Relaxed structures from a DFT study of the reaction Ge-Se + HBr → Ge-Br + H-Se of one molecule with one Ge-Se bond in amorphous GeSe2

They can include metastable forms, forms that only their symmetry keeps from distorting, and reference structures, such as a clean host or a free molecule. Many lattices were held, and may come from another functional. Learned potentials proposed many of the starting structures, and made any amorphous part.

A cell of the film with the gas or its products, at a minimum along the reaction's path (1 Br, 34 Ge, 1 H and 68 Se atoms), relaxed in r2SCAN+rVV10:
104
Lattice="14.85 -0.4396 0.6758 -0.4417 14.331 0.0771 0.707 0.0677 14.2996" pbc="T T T"
Se 12.554 0.351 0.591
Se 6.664 3.251 0.936
Se 2.894 4.002 0.868
Se 13.363 6.07 0.873
Se 0.227 9.759 0.996
Ge 4.408 2.117 1.394
Ge 12.929 8.311 1.497
Se 10.193 3.365 1.557
H 11.517 12.878 1.931
Se 8.56 9.63 2.092
Ge 12.219 4.466 2.247
Se 2.931 12.969 2.343
Se 14.201 3.214 2.525
Se 6.357 6.867 2.578
Ge 8.828 7.178 2.749
Ge 13.191 1.108 2.793
Ge 6.273 4.562 2.897
Ge 5.194 11.942 2.898
Br 12.001 11.91 2.915
Se 3.143 8.481 2.951
Se 9.643 0.253 3.064
Ge 0.816 8.896 3.113
Se 11.75 8.686 3.532
Se 1.658 1.802 3.569
Se 14.937 -0.301 3.698
Se 6.183 -0.08 3.673
Se 4.045 4.202 3.739
Se 11.432 1.057 4.399
Se 7.877 3.639 4.38
Se 11.319 4.922 4.413
Se 14.82 6.356 4.52
Ge 12.547 6.875 4.817
Se 0.426 10.509 4.816
Ge 7.772 13.887 4.884
Se 3.32 7.897 5.219
Se 3.95 11.853 5.306
Se 7.95 11.56 5.443
Se 8.333 7.487 5.483
Ge 1.111 2.174 5.884
Ge 2.474 10.018 5.918
Ge 4.379 3.724 6.037
Ge 7.702 5.233 6.098
Se 8.979 0.871 6.654
Se 5.176 1.67 6.719
Se 13.634 2.304 6.721
Ge 5.953 11.435 6.675
Se 1.752 0.043 6.75
Se 2.137 4.099 6.818
Se 12.145 7.662 7.021
Se 5.602 5.46 7.163
Ge 9.866 7.14 7.319
Se 5.842 9.169 7.284
Se 9.432 4.828 7.671
Se 2.134 10.738 8.14
Se 0.389 7.254 8.172
Se 5.504 13.127 8.239
Se 12.553 13.128 8.167
Ge 7.915 0.042 8.616
Ge 13.19 1.075 8.703
Ge 5.078 2.696 9.012
Ge 1.536 0.385 9.063
Ge 0.344 9.466 9.113
Se 9.289 8.502 9.188
Se 3.913 7.138 9.519
Se 11.196 1.937 9.636
Ge 5.747 8.668 9.619
Se 12.924 9.847 9.702
Se 3.738 0.476 10.04
Se 7.22 1.83 9.951
Se 0.603 5.961 10.119
Se 7.566 7.175 10.058
Se 8.745 12.921 10.113
Ge 13.162 12.151 10.214
Se 14.852 1.636 10.331
Se 0.527 12.777 10.349
Se 5.819 10.774 10.613
Ge 10.686 0.08 11.075
Ge 2.224 7.416 11.126
Se 12.071 7.029 11.339
Se 1.003 9.409 11.384
Se 2.356 3.511 11.611
Se 9.126 4.274 11.837
Se 5.87 4.55 11.83
Se 11.934 13.015 12.046
Ge 3.208 1.403 12.223
Se 9.423 9.801 12.403
Ge 11.115 5.227 12.562
Se 12.882 3.614 12.724
Ge 3.863 4.782 12.982
Ge 5.494 10.657 12.971
Se 3.314 11.578 12.957
Ge 11.17 8.362 13.091
Se 9.834 0.887 13.168
Se 5.34 0.93 13.302
Se 2.855 6.925 13.323
Ge 7.575 5.388 13.451
Se 1.867 0.204 13.75
Se 6.046 8.608 14.035
Ge 11.71 2.072 14.088
Se 12.714 9.811 14.145
Se 7.089 12.058 14.07
Ge 8.092 9.86 14.394
Ge 3.487 13.445 14.378
Se 10.534 6.564 14.504

A cell of the film with the gas or its products, at a minimum along the reaction's path (1 Br, 34 Ge, 1 H and 68 Se atoms), relaxed in r2SCAN+rVV10:
104
Lattice="14.85 -0.4396 0.6758 -0.4417 14.331 0.0771 0.707 0.0677 14.2996" pbc="T T T"
Se 13.432 5.729 0.836
Se 0.273 9.56 0.892
Se 6.563 3.302 1.046
Se 2.814 4.151 1.045
Se 10.084 3.296 1.434
Ge 13.016 8.024 1.379
Ge 4.292 2.227 1.554
Se 8.582 9.678 2.095
Se 14.076 2.576 2.213
Ge 12.225 4.109 2.183
Se 2.981 12.988 2.407
Se 6.403 6.949 2.6
Br 12.679 12.65 2.64
Ge 8.871 7.218 2.71
Se 3.19 8.408 2.92
Ge 5.247 11.924 2.875
Ge 6.276 4.66 2.991
Ge 0.857 8.77 3.036
Se 9.899 0.09 3.283
Ge 13.434 0.557 3.388
Se 11.829 8.549 3.364
Se 6.301 -0.112 3.624
Se 0.613 0.178 3.604
Se 0.017 6.669 3.769
Se 1.915 2.092 3.936
Se 4.066 4.471 3.928
Se 7.887 3.674 4.419
Se 11.454 4.714 4.374
Ge 12.589 6.753 4.705
Se 0.411 10.428 4.686
Se 11.547 0.944 4.772
Ge 7.817 13.827 4.943
Se 3.323 7.877 5.205
Se 3.948 11.833 5.25
Se 8.4 7.511 5.469
Se 7.935 11.532 5.599
Ge 2.448 10.007 5.826
Ge 7.817 5.263 6.15
Ge 1.282 2.357 6.21
Ge 4.453 3.879 6.191
Se 8.829 0.903 6.698
Se 5.168 1.757 6.749
Ge 5.875 11.416 6.714
Se 13.784 2.446 6.882
Se 12.238 7.678 6.874
Se 1.828 0.156 6.962
Se 2.293 4.263 7.178
Ge 9.964 7.212 7.277
Se 5.775 9.138 7.274
Se 5.804 5.472 7.371
Se 9.595 4.897 7.676
Se 2.119 10.75 8.037
Se 12.644 13.161 8.017
Se 0.424 7.211 8.177
Se 5.333 13.136 8.222
Ge 7.778 -0.017 8.622
Ge 13.207 1.068 8.724
Ge 0.385 9.445 9.042
Ge 5.078 2.707 9.086
Se 9.322 8.637 9.093
Ge 1.498 0.395 9.255
Se 11.121 1.829 9.517
Se 3.969 7.038 9.557
Ge 5.751 8.637 9.605
Se 12.962 9.784 9.563
Se 7.174 1.748 10.024
Se 7.676 7.273 10.045
Ge 13.146 12.093 10.044
Se 8.651 12.79 9.972
Se 3.681 0.523 10.244
Se 0.568 6.003 10.183
Se 0.448 12.707 10.364
Se 14.748 1.594 10.488
Se 5.582 10.741 10.596
Ge 10.582 -0.037 10.922
Ge 2.257 7.423 11.12
Se 11.936 7.06 11.238
Se 1.119 9.471 11.294
Se 2.188 3.554 11.825
Se 8.964 4.311 11.847
Se 11.833 12.867 11.835
Se 5.75 4.507 11.956
Ge 3.095 1.467 12.391
Se 9.445 9.868 12.439
Se 12.683 3.63 12.502
Ge 10.98 5.275 12.467
Se 9.593 0.874 12.908
Ge 5.466 10.669 12.979
Se 3.309 11.653 12.995
Ge 3.763 4.825 13.122
Ge 11.149 8.358 13.07
Se 2.833 7.009 13.352
Se 5.231 1.063 13.473
Ge 7.472 5.407 13.513
Se 1.771 0.16 13.844
Ge 11.457 2.088 13.803
Se 6.053 8.627 14.042
Se 7.083 12.076 14.037
Se 12.848 9.641 14.094
Ge 8.093 9.893 14.405
Se 13.007 0.483 14.506
Se 10.554 6.547 14.486
Ge 3.443 13.484 14.462
H 11.522 13.777 14.514

A cell of the film after the reaction (1 Br, 34 Ge, 1 H and 68 Se atoms), relaxed in r2SCAN+rVV10:
104
Lattice="14.85 -0.4396 0.6758 -0.4417 14.331 0.0771 0.707 0.0677 14.2996" pbc="T T T"
Se 13.456 5.751 0.816
Se 0.283 9.567 0.912
Se 6.588 3.283 1.027
Se 2.831 4.119 1.044
Se 10.316 3.058 1.314
Ge 13.022 8.04 1.387
Ge 4.321 2.195 1.521
Ge 12.282 4.12 2.162
Se 8.527 9.683 2.16
Se 14.147 2.629 2.386
Se 2.986 12.934 2.397
Br 12.395 12.918 2.406
Se 6.367 6.915 2.622
Ge 8.837 7.216 2.717
Ge 5.262 11.926 2.896
Ge 6.26 4.618 2.979
Se 3.18 8.384 2.957
Ge 0.847 8.758 3.059
Se 9.794 0.231 3.34
Ge 13.368 0.598 3.435
Se 11.829 8.566 3.366
Se 0.517 0.07 3.589
Se 6.243 -0.106 3.681
Se -0.007 6.652 3.763
Se 1.936 1.915 3.875
Se 4.047 4.376 3.909
Se 11.385 4.748 4.294
Se 7.878 3.642 4.407
Ge 12.568 6.752 4.689
Se 0.399 10.396 4.727
Se 11.484 1.019 4.819
Ge 7.766 13.853 4.996
Se 3.292 7.842 5.24
Se 3.945 11.806 5.255
Se 8.374 7.49 5.456
Se 7.923 11.549 5.622
Ge 2.449 9.989 5.854
Ge 1.29 2.276 6.137
Ge 7.79 5.237 6.131
Ge 4.44 3.837 6.185
Ge 5.864 11.404 6.735
Se 8.776 0.908 6.761
Se 5.16 1.733 6.789
Se 13.788 2.376 6.754
Se 1.846 0.086 6.924
Se 12.22 7.639 6.873
Se 2.253 4.206 7.11
Se 5.766 5.472 7.329
Ge 9.943 7.185 7.26
Se 5.766 9.125 7.282
Se 9.569 4.871 7.659
Se 12.66 13.106 8.029
Se 2.145 10.756 8.062
Se 0.45 7.229 8.165
Se 5.291 13.102 8.256
Ge 13.228 1.04 8.633
Ge 7.725 -0.033 8.667
Ge 0.406 9.455 9.05
Ge 5.06 2.704 9.115
Se 9.291 8.628 9.053
Ge 1.512 0.393 9.205
Se 11.153 1.778 9.474
Se 12.995 9.789 9.541
Se 3.966 7.024 9.576
Ge 5.748 8.616 9.61
Se 7.671 7.247 10.027
Se 8.617 12.767 9.981
Se 7.14 1.726 10.081
Ge 13.164 12.083 10.081
Se 3.678 0.527 10.232
Se 0.552 6.019 10.169
Se 14.811 1.663 10.314
Se 0.443 12.761 10.412
Se 5.64 10.718 10.612
Ge 10.605 -0.087 10.876
Ge 2.245 7.415 11.13
Se 11.843 7.146 11.233
Se 1.124 9.473 11.307
Se 11.718 12.695 11.834
Se 2.118 3.514 11.882
Se 8.919 4.282 11.852
Se 5.715 4.485 11.947
Se 12.684 3.793 12.288
Ge 3.081 1.437 12.395
Ge 10.911 5.319 12.416
Se 9.368 9.819 12.499
Se 9.806 0.842 12.924
Ge 5.457 10.656 12.991
Se 3.307 11.643 12.971
Ge 3.733 4.795 13.117
Ge 11.107 8.358 13.131
Se 5.243 1.045 13.438
Se 2.812 6.982 13.359
Ge 7.431 5.393 13.509
Ge 11.758 2.055 13.584
Se 13.609 0.637 13.71
Se 1.806 0.121 13.883
Se 6 8.636 14.112
Se 12.818 9.652 14.119
Se 7.05 12.083 14.067
H 14.285 1.693 14.515
Se 10.54 6.502 14.506
Ge 8.043 9.897 14.472
Ge 3.489 13.453 14.455

A cell of the film after the gas was taken out (34 Ge and 68 Se atoms), relaxed in r2SCAN+rVV10:
102
Lattice="14.85 -0.4396 0.6758 -0.4417 14.331 0.0771 0.707 0.0677 14.2996" pbc="T T T"
Se 12.576 0.249 0.656
Se 2.878 3.977 0.845
Se 6.668 3.278 0.944
Se 13.349 6.066 0.891
Se 0.213 9.793 0.947
Ge 4.423 2.121 1.378
Ge 12.919 8.329 1.466
Se 10.218 3.258 1.652
Se 8.488 9.698 2.1
Ge 12.196 4.472 2.285
Se 2.963 12.99 2.32
Se 6.317 6.898 2.569
Se 14.168 3.22 2.651
Ge 13.229 1.065 2.807
Ge 8.779 7.255 2.765
Ge 6.258 4.593 2.896
Se 3.113 8.5 2.92
Ge 5.213 11.94 2.868
Se 0.182 0.135 2.98
Ge 0.797 8.962 3.08
Se 9.491 14.047 3.132
Se 11.735 8.838 3.461
Se 6.279 -0.099 3.633
Se 1.716 1.807 3.569
Se 4.028 4.228 3.734
Se 7.872 3.691 4.381
Se 11.258 5.065 4.398
Se 11.558 0.731 4.467
Se 14.753 6.453 4.519
Ge 12.489 7.028 4.787
Se 0.427 10.596 4.766
Ge 7.858 13.793 4.833
Se 3.267 7.922 5.192
Se 3.956 11.869 5.294
Se 8.27 7.55 5.497
Se 7.939 11.49 5.492
Ge 1.126 2.157 5.885
Ge 2.451 10.055 5.892
Ge 4.379 3.731 6.025
Ge 7.691 5.281 6.103
Se 9.038 0.838 6.583
Se 5.196 1.675 6.678
Se 13.64 2.264 6.701
Ge 5.928 11.419 6.693
Se 1.77 0.027 6.752
Se 2.139 4.085 6.827
Se 12.081 7.825 6.984
Se 5.589 5.463 7.172
Ge 9.828 7.222 7.316
Se 5.72 9.158 7.301
Se 9.436 4.901 7.665
Se 2.107 10.725 8.129
Se 0.339 7.234 8.188
Se 5.527 13.14 8.238
Se 12.566 13.107 8.177
Ge 7.957 0.046 8.559
Ge 13.204 1.056 8.704
Ge 5.107 2.695 8.976
Ge 1.553 0.375 9.065
Ge 0.324 9.451 9.114
Se 9.244 8.552 9.201
Se 3.888 7.097 9.536
Ge 5.707 8.643 9.632
Se 11.226 1.938 9.654
Se 12.908 9.837 9.742
Se 7.271 1.855 9.877
Se 3.763 0.472 10.024
Se 0.561 5.952 10.144
Se 7.551 7.179 10.064
Se 8.758 12.937 10.1
Ge 13.169 12.143 10.231
Se 14.868 1.628 10.324
Se 0.538 12.773 10.359
Se 5.784 10.762 10.6
Ge 10.7 0.081 11.092
Ge 2.2 7.4 11.137
Se 12.046 6.996 11.387
Se 1.008 9.411 11.379
Se 2.397 3.53 11.553
Se 5.883 4.558 11.829
Se 9.137 4.24 11.882
Se 11.935 12.998 12.058
Ge 3.246 1.429 12.194
Se 9.389 9.765 12.414
Ge 11.121 5.184 12.629
Se 12.897 3.579 12.81
Se 3.29 11.618 12.935
Ge 3.869 4.788 12.971
Ge 5.458 10.675 12.956
Ge 11.131 8.332 13.126
Se 9.868 0.856 13.206
Se 5.377 0.952 13.282
Se 2.842 6.919 13.332
Ge 7.582 5.401 13.452
Se 1.898 0.264 13.737
Se 5.999 8.634 14.041
Se 7.06 12.082 14.038
Se 12.685 9.818 14.124
Ge 11.761 1.991 14.169
Ge 8.045 9.884 14.392
Ge 3.505 13.479 14.357
Se 10.526 6.539 14.565

A cell of the film with the gas or its products, at a minimum along the reaction's path (1 Br, 34 Ge, 1 H and 68 Se atoms), relaxed in r2SCAN+rVV10:
104
Lattice="14.4029 -0.4137 -0.1666 -0.4284 14.7986 0.2895 -0.1702 0.2859 14.8278" pbc="T T T"
Se 12.749 0.146 -0.124
Ge 5.551 6.925 0.292
Se 8.95 5.501 0.547
Se 5.374 4.538 0.55
Se 9.084 12.788 0.744
Se 9.68 1.963 1.027
Se 0.72 12.74 0.967
Se 5.721 11.445 1.143
Ge 6.928 13.457 1.374
Se 12.797 5.077 1.463
Ge 3.435 8.227 2.01
Se 13.551 8.928 2.211
Se 5.71 7.797 2.521
Se 0.687 1.452 2.627
Se 1.895 6.548 2.645
Ge 5.096 4.358 2.908
Ge 12.593 6.889 2.978
Se 2.592 10.156 3.035
Se 7.5 -0.074 3.094
Se 4.571 2.021 3.208
Ge 4.484 11.569 3.156
Br 9.898 10.499 3.345
H 10.265 11.894 3.345
Se 3.433 13.67 3.273
Se 11.186 14.43 3.432
Se 7.187 4.758 3.968
Se 10.476 7.086 4.079
Ge 2.32 2.077 4.161
Ge 3.313 5.494 4.176
Ge 13.846 -0.167 4.32
Se -0.197 12.698 4.368
Se 13.903 6.482 4.935
Se 5.986 11.065 4.922
Ge 10.423 0.031 5.111
Ge 1.917 13.339 5.126
Se 9.416 2.239 5.272
Se 11.483 3.456 5.271
Ge 6.699 13.293 5.259
Ge 6.396 1.813 5.394
Se 1.888 4.061 5.362
Se 4.376 6.874 5.77
Ge 11.973 7.466 5.914
Se 2.29 0.619 6.02
Ge 6.15 5.264 6.064
Se 12.122 9.838 6.069
Se 8.846 12.905 6.175
Se 1.632 10.011 6.746
Se 5.287 14.48 6.735
Se 12.185 0.366 6.835
Se 2.834 12.006 6.904
Se 5.396 3.265 7.082
Se 7.946 6.388 7.136
Ge 11.817 4.17 7.548
Ge 13.939 10.188 7.585
Se 14.014 3.422 8.021
Se 11.535 6.495 8.022
Se 1.695 6.811 8.246
Se 5.108 9.037 8.182
Se -0.154 12.924 8.268
Se 10.492 11.495 8.735
Ge 12.084 13.191 8.67
Ge 10.824 1.018 8.805
Ge 6.767 7.445 8.894
Se 8.656 0.128 8.974
Se 10.29 3.289 9.129
Se 6.693 11.541 9.094
Ge 3.659 7.597 9.39
Se 13.369 9.178 9.655
Ge 8.665 12.658 9.805
Se 2.422 0.305 10.043
Se 5.28 5.965 10.017
Ge 0.602 7.907 10.075
Se 8.596 8.34 10.123
Se 12.393 -0.097 10.217
Se 2.484 4.105 10.324
Ge 0.136 4.404 10.453
Se 6.018 0.123 10.917
Ge 7.358 10.204 10.969
Se 2.559 8.732 11.143
Se 13.719 5.979 11.231
Ge 1.89 2.124 11.5
Se 14.068 2.328 11.921
Se 8.685 11.861 12.045
Ge 3.423 14.593 12.163
Se 9.562 0.616 12.321
Se 5.652 9.433 12.417
Se -0.391 13.516 12.366
Se 7.203 3.497 12.562
Ge 7.245 1.107 12.686
Se 11.017 4.364 12.932
Se 3.358 12.325 12.887
Se 3.149 1.471 13.4
Se 7.046 7.747 13.499
Se 11.365 8.088 13.56
Se 0.472 9.873 13.594
Ge 1.113 12.188 13.639
Ge 9.013 3.775 14.086
Ge 13.001 13.11 14.36
Se 3.342 8.276 14.477
Se 11.416 11.369 14.488
Ge 10.202 0.367 14.582
Ge 11.071 6.018 14.637
Se 6.143 0.738 14.746
Ge 12.868 9.513 14.743

A cell of the film with the gas or its products, at a minimum along the reaction's path (1 Br, 34 Ge, 1 H and 68 Se atoms), relaxed in r2SCAN+rVV10:
104
Lattice="14.4029 -0.4137 -0.1666 -0.4284 14.7986 0.2895 -0.1702 0.2859 14.8278" pbc="T T T"
Se 12.772 0.18 -0.111
Ge 5.536 6.925 0.313
Se 8.932 5.526 0.546
Se 5.382 4.537 0.583
Se 9.165 12.794 0.872
Se 0.723 12.755 0.993
Se 9.689 1.995 1.053
Se 5.715 11.472 1.108
Ge 6.977 13.467 1.385
Se 12.778 5.125 1.5
H 7.656 10.089 1.588
Ge 3.393 8.207 2.022
Br 8.874 9.429 2.03
Se 13.494 9 2.228
Se 5.665 7.8 2.547
Se 0.765 1.473 2.65
Se 1.873 6.524 2.687
Ge 5.117 4.372 2.942
Ge 12.596 6.939 3.016
Se 2.584 10.172 3.016
Se 7.49 -0.058 3.098
Se 11.694 -0.22 3.158
Se 4.619 2.029 3.246
Ge 4.498 11.556 3.158
Se 3.462 13.663 3.279
Se 7.208 4.78 4
Se 10.491 7.163 4.137
Ge 2.376 2.08 4.205
Ge 3.323 5.493 4.212
Ge 13.891 -0.082 4.358
Se -0.195 12.755 4.391
Se 6.05 11.047 4.88
Se 13.923 6.51 4.96
Ge 10.474 0.054 5.115
Ge 1.933 13.341 5.131
Ge 6.761 13.278 5.247
Se 9.405 2.231 5.322
Se 11.464 3.479 5.311
Ge 6.428 1.802 5.42
Se 1.928 4.053 5.421
Se 4.392 6.875 5.804
Ge 11.994 7.472 5.964
Se 2.372 0.606 6.051
Ge 6.168 5.263 6.1
Se 12.094 9.848 6.08
Se 8.934 12.861 6.086
Se 1.593 10.015 6.709
Se 5.352 14.444 6.742
Se 12.202 0.386 6.885
Se 2.849 11.974 6.886
Se 5.431 3.252 7.114
Se 7.963 6.38 7.182
Ge 11.818 4.178 7.583
Ge 13.926 10.228 7.575
Se 14.022 3.434 8.039
Se 11.548 6.502 8.069
Se 5.139 9.042 8.199
Se 1.716 6.818 8.261
Se -0.139 12.949 8.294
Ge 12.101 13.212 8.71
Ge 10.833 1.025 8.845
Se 10.515 11.509 8.773
Ge 6.785 7.446 8.937
Se 8.668 0.119 8.973
Se 6.715 11.533 9.111
Se 10.3 3.295 9.175
Ge 3.669 7.622 9.407
Se 13.357 9.182 9.63
Ge 8.678 12.659 9.832
Se 2.45 0.319 10.058
Se 5.279 5.985 10.057
Ge 0.609 7.93 10.072
Se 8.607 8.342 10.175
Se 12.397 -0.09 10.265
Se 2.515 4.117 10.313
Ge 0.168 4.423 10.463
Se 6.044 0.112 10.93
Ge 7.361 10.209 11.003
Se 2.557 8.793 11.128
Se 13.755 5.996 11.25
Ge 1.93 2.146 11.508
Se 14.112 2.349 11.936
Se 8.677 11.874 12.08
Ge 3.447 14.603 12.178
Se 9.579 0.587 12.377
Se 5.642 9.439 12.436
Se -0.363 13.551 12.389
Se 7.22 3.492 12.563
Ge 7.265 1.104 12.698
Se 3.367 12.336 12.906
Se 11.029 4.389 12.961
Se 3.189 1.492 13.409
Se 7.026 7.739 13.513
Se 11.39 8.097 13.543
Se 0.475 9.893 13.609
Ge 1.122 12.206 13.665
Ge 9.018 3.792 14.098
Ge 13.012 13.138 14.377
Se 3.32 8.255 14.489
Se 11.418 11.403 14.469
Ge 10.224 0.38 14.644
Ge 11.06 6.053 14.656
Ge 12.86 9.541 14.741
Se 6.167 0.728 14.757

A cell of the film after the reaction (1 Br, 34 Ge, 1 H and 68 Se atoms), relaxed in r2SCAN+rVV10:
104
Lattice="14.4029 -0.4137 -0.1666 -0.4284 14.7986 0.2895 -0.1702 0.2859 14.8278" pbc="T T T"
Ge 5.516 6.9 0.226
Se 5.226 4.517 0.41
Se 8.757 5.455 0.406
Se 9.096 12.78 0.845
Se 9.521 1.988 0.856
Se 0.665 12.667 1.09
Se 5.746 11.389 1.161
Ge 6.899 13.447 1.333
Se 12.488 5.059 1.59
Ge 3.454 8.199 2.016
Se 13.494 8.899 2.26
Se 5.722 7.684 2.481
Se 1.804 6.596 2.582
Se 0.583 0.897 2.688
Ge 4.923 4.251 2.76
H 11.416 -0.134 2.905
Se 4.312 1.932 2.926
Se 7.373 0.005 2.994
Ge 12.415 6.925 3.052
Br 11.946 12.576 3.077
Se 2.682 10.081 3.166
Ge 4.585 11.483 3.218
Se 11.347 1.245 3.492
Se 3.598 13.591 3.46
Se 7.025 4.589 3.851
Ge 2.166 1.857 4.076
Ge 3.156 5.385 4.051
Se 10.361 7.395 4.205
Ge 13.44 13.837 4.611
Se 0.374 12.17 4.712
Se 6.168 11.053 4.94
Se 13.635 6.196 4.98
Se 1.595 3.939 5.05
Ge 6.234 1.818 5.172
Ge 6.806 13.332 5.158
Ge 10.323 0.339 5.388
Ge 2.288 13.243 5.442
Se 10.566 3.79 5.661
Se 4.227 6.748 5.67
Se 9.104 12.94 5.699
Ge 6.009 5.158 5.955
Ge 11.918 7.458 6.039
Se 12.453 9.778 6.028
Se 2.361 0.608 6.082
Se 9.04 2.142 6.343
Se 5.565 14.473 6.789
Se 12.227 0.333 6.987
Se 5.219 3.182 6.955
Se 7.857 6.222 7.018
Se 2.002 10.06 7.184
Se 3.183 12.086 7.342
Se 13.877 3.588 7.817
Ge 11.616 4.268 7.788
Ge -0.255 10.586 7.852
Se 5.115 8.934 8.111
Se 11.399 6.611 8.197
Se 1.659 6.851 8.175
Se -0.114 12.918 8.374
Se 10.497 11.366 8.504
Ge 12.084 13.046 8.708
Ge 6.74 7.304 8.799
Se 8.754 -0.034 8.887
Ge 10.912 0.93 8.991
Se 6.735 11.446 9.018
Ge 3.652 7.534 9.35
Se 10.517 3.196 9.608
Se 13.422 9.175 9.708
Ge 8.746 12.493 9.725
Se 5.237 5.86 9.945
Se 2.431 0.155 9.957
Se 2.44 3.992 10.033
Se 8.571 8.187 10.032
Ge 0.613 7.859 10.088
Ge 0.111 4.346 10.275
Se 11.816 14.344 10.683
Ge 7.368 10.071 10.87
Se 5.575 14.731 11.14
Se 13.758 5.875 11.196
Se 2.592 8.613 11.162
Ge 1.891 2.051 11.297
Se 14.047 2.214 11.67
Se 8.813 11.636 11.936
Ge 3.402 14.507 12.113
Se 9.476 0.456 12.278
Se 7.131 3.403 12.341
Se 5.64 9.406 12.33
Se -0.322 13.526 12.484
Ge 7.179 1.016 12.588
Se 10.966 4.409 12.885
Se 3.346 12.287 12.986
Se 3.169 1.507 13.227
Se 7.012 7.695 13.426
Se 11.336 8.07 13.571
Se 0.452 9.833 13.658
Ge 1.106 12.141 13.76
Ge 8.897 3.765 13.886
Se 11.402 11.347 14.439
Ge 12.984 13.108 14.448
Ge 10.143 0.336 14.54
Se 3.346 8.347 14.474
Se 12.51 0.475 14.617
Se 6.059 0.659 14.639
Ge 10.917 6.016 14.635
Ge 12.833 9.487 14.783

A cell of the film with the gas or its products, at a minimum along the reaction's path (1 Br, 34 Ge, 1 H and 68 Se atoms), relaxed in r2SCAN+rVV10:
104
Lattice="14.4029 -0.4137 -0.1666 -0.4284 14.7986 0.2895 -0.1702 0.2859 14.8278" pbc="T T T"
Se 12.763 0.076 -0.113
Se 6.359 0.413 -0.006
Ge 5.511 6.942 0.159
Se 5.258 4.561 0.383
Se 8.914 5.44 0.531
Se 9.105 12.675 0.874
Se 0.66 12.572 1.018
Se 9.742 1.877 1.125
Se 5.734 11.391 1.188
Ge 6.945 13.397 1.426
Se 12.737 5.068 1.491
Ge 3.399 8.272 1.873
Se 13.469 8.959 2.159
Se 1.811 6.612 2.42
Se 5.657 7.773 2.401
Se 0.67 1.295 2.491
Ge 4.992 4.377 2.736
Se 4.494 2.018 3.007
Ge 12.541 6.917 2.955
Se 2.58 10.132 3.034
Se 7.486 -0.087 3.118
Ge 4.461 11.558 3.171
Se 3.407 13.657 3.255
Se 11.179 14.44 3.454
Se 7.082 4.773 3.808
Ge 2.256 2.049 4.002
Ge 3.18 5.524 3.966
Se 10.435 7.229 4.057
Ge 13.837 -0.147 4.286
Se -0.207 12.685 4.432
Se 13.842 6.437 4.901
Se 5.958 11.076 4.948
Se 1.616 4.1 4.983
Ge 10.431 -0.004 5.137
Ge 1.913 13.361 5.135
Ge 6.233 1.837 5.163
Se 11.402 3.447 5.251
Ge 6.671 13.307 5.288
Se 9.396 2.187 5.365
Se 4.213 6.942 5.568
Ge 5.969 5.33 5.849
Se 2.286 0.693 5.946
Ge 11.943 7.456 5.905
Se 12.166 9.824 5.995
Se 8.829 12.854 6.144
Se 4.866 3.356 6.606
Se 5.242 14.554 6.694
Se 1.677 10.031 6.759
Se 12.202 0.322 6.862
Se 2.852 12.049 6.918
Se 7.815 6.221 7.032
Ge 11.875 4.128 7.521
Ge 13.957 10.192 7.55
Se 14.111 3.445 7.893
Se 11.464 6.441 7.984
Se 5.121 9.011 8.011
H 6.076 3.127 8.19
Se 1.697 6.821 8.165
Se -0.107 12.901 8.311
Se 10.532 11.432 8.625
Ge 12.116 13.129 8.667
Ge 10.862 0.957 8.842
Ge 6.714 7.38 8.787
Se 8.691 0.071 9.024
Se 6.747 11.512 9.013
Se 10.487 3.248 9.215
Ge 3.635 7.679 9.299
Br 6.916 3.071 9.44
Se 13.294 9.105 9.552
Ge 8.737 12.589 9.748
Se 2.552 0.183 10.036
Se 5.184 6.019 9.982
Ge 0.588 7.899 9.991
Se 8.591 8.251 9.959
Se 2.585 4.004 10.187
Ge 0.242 4.345 10.346
Se 11.95 14.57 10.542
Ge 7.402 10.126 10.848
Se 2.508 8.885 10.987
Se 13.824 5.901 11.177
Ge 2.003 2.052 11.418
Se 5.712 14.541 11.377
Se 14.173 2.259 11.806
Se 8.789 11.705 11.954
Ge 3.481 14.466 12.209
Se 5.678 9.414 12.299
Se 9.591 0.499 12.421
Se -0.317 13.503 12.409
Ge 7.273 0.984 12.746
Se 7.22 3.378 12.656
Se 11.02 4.247 12.988
Se 3.359 12.223 13.005
Se 3.255 1.448 13.347
Se 7.033 7.709 13.383
Se 11.338 7.994 13.5
Se 0.413 9.787 13.528
Ge 1.099 12.083 13.678
Ge 9.025 3.657 14.17
Se 3.347 8.371 14.335
Se 11.386 11.318 14.371
Ge 13 13.041 14.367
Ge 11.03 5.954 14.629
Ge 10.219 0.259 14.685
Ge 12.814 9.45 14.675
